{"formula": "Sb2SeTe2", "sg": "R3m", "case": "sheet, 1 layer", "xc": "DFT-LDA", "remark": "doubtful", "conduction band minimum below the vacuum level [eV]": 4.89}